| Crystal | System | Method | Remark | Quadrupole coupling C_Q of ⁶⁷Zn [MHz] | Field-gradient asymmetry η |
|---|---|---|---|---|---|
| a-InGaZnO<sub>4</sub> | Zn atom (bonded to 4 O; 3.32 Å from the defect) at an O vacancy (charge +2; the missing O was bonded to 1 In and 3 Zn; nearest metals Zn at 2.0 Å, In at 2.2 Å, Zn at 2.4 Å, Zn at 2.7 Å and Zn at 3.3 Å) | r2SCAN | such values missed their lab check; a learned potential made the glass; includes a lasting rearrangement of the glass; the sign means little, as η is near 1 | 29.0 | 0.93 |